Q: What does GGA-PBEsol give for AuCu3Li4 in P4/mmm?
A: The volume is 13 Å^3/atom.

Q: What does r²SCAN give for Ag2PbTe3 in Imm2?
A: The volume is 35 Å^3/atom.